Compound & System & Functional & Remark & Result \\
\hline
F on O's site in amorphous In-Ga-Zn oxide (In:Ga:Zn = 2:1:1) & mean over sites & HISS & a learned potential made the glass; not checked against measurements & reaction energy ΔE for V_O (charge 0) + ½F$_{2}$ → filled site (charge +1) with E$_{F}$ at the conduction band minimum (negative if favourable) -4.50 eV; reaction energy ΔE for V_O (charge +2) + ½F$_{2}$ → filled site (charge +1) with E$_{F}$ at the conduction band minimum (negative if favourable) -5.25 eV \\
F_O defect in a-In-Ga-Zn-O with a cation ratio of In:Ga:Zn = 10:1:1 & at an O site originally bonded to In at 2.15 Å, In at 2.15 Å, In at 2.21 Å, In at 2.21 Å & DFT-r2SCAN & a learned potential made the glass; not checked against measurements; one site in one model & reaction energy ΔE for V_O (charge 0) + ½F$_{2}$ → filled site (charge +1) with E$_{F}$ at the conduction band minimum (negative if favourable) -5.06 eV; reaction energy ΔE for V_O (charge +2) + ½F$_{2}$ → filled site (charge +1) with E$_{F}$ at the conduction band minimum (negative if favourable) -4.96 eV \\
Cl_O defect in a-In-Ga-Zn-O with a cation ratio of In:Ga:Zn = 3:2:1 & at an O site originally bonded to Ga at 1.88 Å, Zn at 1.98 Å, In at 2.36 Å, In at 2.58 Å & DFT-HSE06 & a learned potential made the glass; not checked against measurements; one site in one model & reaction energy ΔE for V_O (charge 0) + ½Cl$_{2}$ → filled site (charge +1) with E$_{F}$ at the conduction band minimum (negative if favourable) -2.81 eV; reaction energy ΔE for V_O (charge +2) + ½Cl$_{2}$ → filled site (charge +1) with E$_{F}$ at the conduction band minimum (negative if favourable) -2.80 eV \\
substitutional fluorine impurity (F_O) in amorphous In$_{2}$O$_{3}$ & mean over 7 sites with 4 In around the replaced O & DFT-HSE06 & a learned potential made the glass; not checked against measurements; the sites that gave a value needn't be typical & reaction energy ΔE for V_O (charge +2) + ½F$_{2}$ → filled site (charge +1) with E$_{F}$ at the conduction band minimum (negative if favourable) -3.94 eV \\
single F-for-O substitution in an amorphous InGaZnO$_{4}$ model obtained by cooling at 270 K ps⁻¹ & at an O site originally bonded to Ga at 1.83 Å, Zn at 2.02 Å, In at 2.14 Å, In at 2.21 Å & DD-PBE0 & a learned potential made the glass; not checked against measurements; one site in one model & reaction energy ΔE for V_O (charge 0) + ½F$_{2}$ → filled site (charge +1) with E$_{F}$ at the conduction band minimum (negative if favourable) -3.77 eV; reaction energy ΔE for V_O (charge +2) + ½F$_{2}$ → filled site (charge +1) with E$_{F}$ at the conduction band minimum (negative if favourable) -5.00 eV \\
F on O's site in amorphous In-Zn oxide (In:Zn = 2:1) & at an O site originally bonded to In at 2.11 Å, In at 2.14 Å, In at 2.16 Å, Zn at 2.39 Å & HISS & a learned potential made the glass; not checked against measurements; one site in one model & reaction energy ΔE for V_O (charge 0) + ½F$_{2}$ → filled site (charge +1) with E$_{F}$ at the conduction band minimum (negative if favourable) -5.78 eV; reaction energy ΔE for V_O (charge +2) + ½F$_{2}$ → filled site (charge +1) with E$_{F}$ at the conduction band minimum (negative if favourable) -4.20 eV \\
F_O defect in a-In-Ga-Zn-O with a cation ratio of In:Ga:Zn = 1:4:1 & at an O site originally bonded to Ga at 1.83 Å, Ga at 1.87 Å, Ga at 1.97 Å & DFT-HSE06 & a learned potential made the glass; not checked against measurements; one site in one model & reaction energy ΔE for V_O (charge 0) + ½F$_{2}$ → filled site (charge +1) with E$_{F}$ at the conduction band minimum (negative if favourable) -4.30 eV; reaction energy ΔE for V_O (charge +2) + ½F$_{2}$ → filled site (charge +1) with E$_{F}$ at the conduction band minimum (negative if favourable) -4.99 eV \\
substitutional nitrogen impurity (N_O) in an amorphous oxide of In and Zn in the atomic ratio 1:2 & at an O site originally bonded to Zn at 1.93 Å, Zn at 2.07 Å, Zn at 2.07 Å, Zn at 2.15 Å, Zn at 2.16 Å & DFT-r2SCAN & a learned potential made the glass; not checked against measurements, and a related check on crystals missed; one site in one model & reaction energy ΔE for V_O (charge 0) + ½N$_{2}$ → filled site (charge -1) with E$_{F}$ at the conduction band minimum (negative if favourable) 0.41 eV; reaction energy ΔE for V_O (charge +2) + ½N$_{2}$ → filled site (charge -1) with E$_{F}$ at the conduction band minimum (negative if favourable) 2.05 eV \\
F on O's site in amorphous In-Ga-Zn oxide (In:Ga:Zn = 2:3:1) & at an O site originally bonded to Ga at 1.87 Å, In at 2.12 Å, In at 2.14 Å & DD-PBE0 & a learned potential made the glass; not checked against measurements; one site in one model & reaction energy ΔE for V_O (charge 0) + ½F$_{2}$ → filled site (charge +1) with E$_{F}$ at the conduction band minimum (negative if favourable) -3.88 eV; reaction energy ΔE for V_O (charge +2) + ½F$_{2}$ → filled site (charge +1) with E$_{F}$ at the conduction band minimum (negative if favourable) -4.88 eV \\
N_O defect in a-In-Ga-Zn-O with a cation ratio of In:Ga:Zn = 2:1:3 & at an O site originally bonded to Ga at 1.78 Å, Zn at 1.88 Å, Zn at 1.97 Å & DFT-r2SCAN & a learned potential made the glass; not checked against measurements, and a related check on crystals missed; one site in one model & reaction energy ΔE for V_O (charge 0) + ½N$_{2}$ → filled site (charge -1) with E$_{F}$ at the conduction band minimum (negative if favourable) 1.11 eV; reaction energy ΔE for V_O (charge +2) + ½N$_{2}$ → filled site (charge -1) with E$_{F}$ at the conduction band minimum (negative if favourable) 1.38 eV \\
F on O's site in amorphous In-Ga-Zn oxide (In:Ga:Zn = 1:3:6) & at an O site originally bonded to Ga at 1.79 Å, Zn at 1.90 Å, Zn at 2.00 Å & DD-PBE0 & a learned potential made the glass; not checked against measurements; one site in one model; a lower form of another sort isn't counted & reaction energy ΔE for V_O (charge 0) + ½F$_{2}$ → filled site (charge +1) with E$_{F}$ at the conduction band minimum (negative if favourable) -3.24 eV; reaction energy ΔE for V_O (charge +2) + ½F$_{2}$ → filled site (charge +1) with E$_{F}$ at the conduction band minimum (negative if favourable) -3.96 eV \\
N_O defect in a-In-Ga-Zn-O with a cation ratio of In:Ga:Zn = 1:1:2 & at an O site originally bonded to Ga at 1.90 Å, Zn at 2.08 Å, In at 2.09 Å, Zn at 2.25 Å & DFT-HSE06 & a learned potential made the glass; not checked against measurements, and a related check on crystals missed; one site in one model & reaction energy ΔE for V_O (charge 0) + ½N$_{2}$ → filled site (charge -1) with E$_{F}$ at the conduction band minimum (negative if favourable) 0.07 eV; reaction energy ΔE for V_O (charge +2) + ½N$_{2}$ → filled site (charge -1) with E$_{F}$ at the conduction band minimum (negative if favourable) -0.15 eV \\
F on O's site in amorphous In-Ga-Zn oxide (In:Ga:Zn = 3:1:1) & at an O site originally bonded to Ga at 1.87 Å, In at 2.18 Å, In at 2.25 Å, In at 2.30 Å & DFT-r2SCAN & a learned potential made the glass; not checked against measurements; one site in one model & reaction energy ΔE for V_O (charge 0) + ½F$_{2}$ → filled site (charge +1) with E$_{F}$ at the conduction band minimum (negative if favourable) -4.95 eV; reaction energy ΔE for V_O (charge +2) + ½F$_{2}$ → filled site (charge +1) with E$_{F}$ at the conduction band minimum (negative if favourable) -4.64 eV \\
N_O defect in a-In-Ga-Zn-O with a cation ratio of In:Ga:Zn = 1:1:4 & at an O site originally bonded to Zn at 1.87 Å, Zn at 1.92 Å, Zn at 1.93 Å, In at 2.24 Å & HISS & a learned potential made the glass; not checked against measurements, and a related check on crystals missed; one site in one model & reaction energy ΔE for V_O (charge 0) + ½N$_{2}$ → filled site (charge -1) with E$_{F}$ at the conduction band minimum (negative if favourable) 0.47 eV; reaction energy ΔE for V_O (charge +2) + ½N$_{2}$ → filled site (charge -1) with E$_{F}$ at the conduction band minimum (negative if favourable) -1.15 eV \\
substitutional chlorine impurity (Cl_O) in an amorphous oxide of In and Zn in the atomic ratio 1:5 & at an O site originally bonded to Zn at 1.96 Å, Zn at 1.99 Å, Zn at 2.01 Å, Zn at 2.09 Å & DFT-HSE06 & a learned potential made the glass; not checked against measurements; one site in one model & reaction energy ΔE for V_O (charge 0) + ½Cl$_{2}$ → filled site (charge +1) with E$_{F}$ at the conduction band minimum (negative if favourable) -1.84 eV; reaction energy ΔE for V_O (charge +2) + ½Cl$_{2}$ → filled site (charge +1) with E$_{F}$ at the conduction band minimum (negative if favourable) -1.24 eV \\
substitutional nitrogen impurity (N_O) in an amorphous oxide of In and Ga in the atomic ratio 3:1 & mean over sites & HSE06 (relaxed in HSE06) & a learned potential made the glass; not checked against measurements, and a related check on crystals missed & reaction energy ΔE for V_O (charge +2) + ½N$_{2}$ → filled site (charge -1) with E$_{F}$ at the conduction band minimum (negative if favourable) 1.14 eV \\
substitutional fluorine impurity (F_O) in an amorphous oxide of In and Ga in the atomic ratio 1:5 & at an O site originally bonded to Ga at 1.85 Å, Ga at 1.85 Å, Ga at 1.89 Å & DFT-HSE06 & a learned potential made the glass; not checked against measurements; one site in one model & reaction energy ΔE for V_O (charge 0) + ½F$_{2}$ → filled site (charge +1) with E$_{F}$ at the conduction band minimum (negative if favourable) -4.03 eV; reaction energy ΔE for V_O (charge +2) + ½F$_{2}$ → filled site (charge +1) with E$_{F}$ at the conduction band minimum (negative if favourable) -4.76 eV \\
substitutional nitrogen impurity (N_O) in an amorphous oxide of Ga and Zn in the atomic ratio 5:1 & at an O site originally bonded to Ga at 1.84 Å, Ga at 1.86 Å, Zn at 2.03 Å & DFT-r2SCAN & a learned potential made the glass; not checked against measurements, and a related check on crystals missed; one site in one model & reaction energy ΔE for V_O (charge 0) + ½N$_{2}$ → filled site (charge -1) with E$_{F}$ at the conduction band minimum (negative if favourable) -0.59 eV; reaction energy ΔE for V_O (charge +2) + ½N$_{2}$ → filled site (charge -1) with E$_{F}$ at the conduction band minimum (negative if favourable) -1.81 eV \\
N_O defect in a-In-Ga-Zn-O with a cation ratio of In:Ga:Zn = 4:1:1 & at an O site originally bonded to In at 2.14 Å, In at 2.18 Å, In at 2.24 Å, In at 2.40 Å & HSE06 (relaxed in HSE06) & a learned potential made the glass; not checked against measurements, and a related check on crystals missed; one site in one model & reaction energy ΔE for V_O (charge 0) + ½N$_{2}$ → filled site (charge -1) with E$_{F}$ at the conduction band minimum (negative if favourable) 0.82 eV; reaction energy ΔE for V_O (charge +2) + ½N$_{2}$ → filled site (charge -1) with E$_{F}$ at the conduction band minimum (negative if favourable) 0.34 eV \\
substitutional nitrogen impurity (N_O) in an amorphous oxide of In and Zn in the atomic ratio 5:1 & at an O site originally bonded to Zn at 2.04 Å, In at 2.27 Å, In at 2.32 Å, In at 2.43 Å, In at 2.53 Å & DFT-HSE06 & a learned potential made the glass; not checked against measurements, and a related check on crystals missed; one site in one model & reaction energy ΔE for V_O (charge +2) + ½N$_{2}$ → filled site (charge -1) with E$_{F}$ at the conduction band minimum (negative if favourable) 1.76 eV \\
N_O defect in a-In-Ga-Zn-O with a cation ratio of In:Ga:Zn = 1:3:2 & at an O site originally bonded to Ga at 1.82 Å, Ga at 1.83 Å, Zn at 1.99 Å & DFT-r2SCAN & a learned potential made the glass; not checked against measurements, and a related check on crystals missed; one site in one model & reaction energy ΔE for V_O (charge 0) + ½N$_{2}$ → filled site (charge -1) with E$_{F}$ at the conduction band minimum (negative if favourable) 0.01 eV; reaction energy ΔE for V_O (charge +2) + ½N$_{2}$ → filled site (charge -1) with E$_{F}$ at the conduction band minimum (negative if favourable) -1.39 eV \\
substitutional nitrogen impurity (N_O) in an amorphous oxide of In and Ga in the atomic ratio 2:1 & at an O site originally bonded to Ga at 1.83 Å, In at 2.03 Å, In at 2.11 Å & HSE06 (relaxed in HSE06) & a learned potential made the glass; not checked against measurements, and a related check on crystals missed; one site in one model & reaction energy ΔE for V_O (charge 0) + ½N$_{2}$ → filled site (charge -1) with E$_{F}$ at the conduction band minimum (negative if favourable) 0.88 eV; reaction energy ΔE for V_O (charge +2) + ½N$_{2}$ → filled site (charge -1) with E$_{F}$ at the conduction band minimum (negative if favourable) 1.18 eV \\
N on O's site in amorphous Ga-Zn oxide (Ga:Zn = 1:5) & at an O site originally bonded to Zn at 1.88 Å, Zn at 1.90 Å, Ga at 1.98 Å & HSE06 (relaxed in HSE06) & a learned potential made the glass; not checked against measurements, and a related check on crystals missed; one site in one model; includes a lasting rearrangement of the glass & reaction energy ΔE for V_O (charge 0) + ½N$_{2}$ → filled site (charge -1) with E$_{F}$ at the conduction band minimum (negative if favourable) 1.17 eV; reaction energy ΔE for V_O (charge +2) + ½N$_{2}$ → filled site (charge -1) with E$_{F}$ at the conduction band minimum (negative if favourable) 0.44 eV \\
substitutional fluorine impurity (F_O) in an amorphous oxide of In and Zn in the atomic ratio 1:3 & at an O site originally bonded to Zn at 1.92 Å, Zn at 1.96 Å, Zn at 1.99 Å, Zn at 2.02 Å & DD-PBE0 & a learned potential made the glass; not checked against measurements; one site in one model; includes a lasting rearrangement of the glass & reaction energy ΔE for V_O (charge 0) + ½F$_{2}$ → filled site (charge +1) with E$_{F}$ at the conduction band minimum (negative if favourable) -4.56 eV; reaction energy ΔE for V_O (charge +2) + ½F$_{2}$ → filled site (charge +1) with E$_{F}$ at the conduction band minimum (negative if favourable) -4.45 eV \\
substitutional nitrogen impurity (N_O) in an amorphous oxide of Ga and Zn in the atomic ratio 1:1 & at an O site originally bonded to Ga at 1.83 Å, Zn at 1.97 Å, Zn at 2.07 Å, Zn at 2.31 Å & HSE06 (relaxed in HSE06) & a learned potential made the glass; not checked against measurements, and a related check on crystals missed; one site in one model & reaction energy ΔE for V_O (charge 0) + ½N$_{2}$ → filled site (charge -1) with E$_{F}$ at the conduction band minimum (negative if favourable) -0.21 eV; reaction energy ΔE for V_O (charge +2) + ½N$_{2}$ → filled site (charge -1) with E$_{F}$ at the conduction band minimum (negative if favourable) -2.21 eV \\
substitutional chlorine impurity (Cl_O) in an amorphous oxide of In and Ga in the atomic ratio 1:1 & at an O site originally bonded to Ga at 1.83 Å, In at 2.09 Å, In at 2.10 Å & HSE06 (relaxed in HSE06) & a learned potential made the glass; not checked against measurements; one site in one model & reaction energy ΔE for V_O (charge +2) + ½Cl$_{2}$ → filled site (charge +1) with E$_{F}$ at the conduction band minimum (negative if favourable) -1.14 eV \\
N on O's site in amorphous In-Ga-Zn oxide (In:Ga:Zn = 5:1:6) & mean over sites & DFT-r2SCAN & a learned potential made the glass; not checked against measurements, and a related check on crystals missed & reaction energy ΔE for V_O (charge 0) + ½N$_{2}$ → filled site (charge -1) with E$_{F}$ at the conduction band minimum (negative if favourable) 1.27 eV; reaction energy ΔE for V_O (charge +2) + ½N$_{2}$ → filled site (charge -1) with E$_{F}$ at the conduction band minimum (negative if favourable) 1.83 eV \\
N_O defect in a-In-Ga-Zn-O with a cation ratio of In:Ga:Zn = 5:1:3 & at an O site originally bonded to Ga at 1.88 Å, In at 2.16 Å, In at 2.18 Å, In at 2.23 Å & HISS & a learned potential made the glass; not checked against measurements, and a related check on crystals missed; one site in one model & reaction energy ΔE for V_O (charge 0) + ½N$_{2}$ → filled site (charge -1) with E$_{F}$ at the conduction band minimum (negative if favourable) 0.65 eV; reaction energy ΔE for V_O (charge +2) + ½N$_{2}$ → filled site (charge -1) with E$_{F}$ at the conduction band minimum (negative if favourable) 0.89 eV \\
substitutional fluorine impurity (F_O) in amorphous Ga$_{2}$O$_{3}$ & at an O site originally bonded to Ga at 1.82 Å, Ga at 1.84 Å, Ga at 1.89 Å & DFT-HSE06 & a learned potential made the glass; not checked against measurements; one site in one model & reaction energy ΔE for V_O (charge 0) + ½F$_{2}$ → filled site (charge +1) with E$_{F}$ at the conduction band minimum (negative if favourable) -3.40 eV; reaction energy ΔE for V_O (charge +2) + ½F$_{2}$ → filled site (charge +1) with E$_{F}$ at the conduction band minimum (negative if favourable) -4.69 eV \\
Cl_O defect in a-In-Ga-Zn-O with a cation ratio of In:Ga:Zn = 2:1:2 & at an O site originally bonded to Zn at 1.98 Å, In at 2.08 Å, In at 2.09 Å & DFT-HSE06 & a learned potential made the glass; not checked against measurements; one site in one model & reaction energy ΔE for V_O (charge 0) + ½Cl$_{2}$ → filled site (charge +1) with E$_{F}$ at the conduction band minimum (negative if favourable) -1.93 eV; reaction energy ΔE for V_O (charge +2) + ½Cl$_{2}$ → filled site (charge +1) with E$_{F}$ at the conduction band minimum (negative if favourable) -1.73 eV \\
Cl_O defect in a-In-Ga-Zn-O with a cation ratio of In:Ga:Zn = 1:2:1 & at an O site originally bonded to Ga at 1.95 Å, Ga at 1.98 Å, Zn at 2.03 Å, In at 2.16 Å & HISS & a learned potential made the glass; not checked against measurements; one site in one model & reaction energy ΔE for V_O (charge 0) + ½Cl$_{2}$ → filled site (charge +1) with E$_{F}$ at the conduction band minimum (negative if favourable) -2.02 eV; reaction energy ΔE for V_O (charge +2) + ½Cl$_{2}$ → filled site (charge +1) with E$_{F}$ at the conduction band minimum (negative if favourable) -3.05 eV \\
substitutional chlorine impurity (Cl_O) in an amorphous oxide of Ga and Zn in the atomic ratio 2:1 & at an O site originally bonded to Ga at 1.82 Å, Ga at 1.84 Å, Zn at 1.95 Å & DFT-r2SCAN & a learned potential made the glass; not checked against measurements; one site in one model; includes a lasting rearrangement of the glass & reaction energy ΔE for V_O (charge 0) + ½Cl$_{2}$ → filled site (charge +1) with E$_{F}$ at the conduction band minimum (negative if favourable) -1.29 eV; reaction energy ΔE for V_O (charge +2) + ½Cl$_{2}$ → filled site (charge +1) with E$_{F}$ at the conduction band minimum (negative if favourable) -1.98 eV \\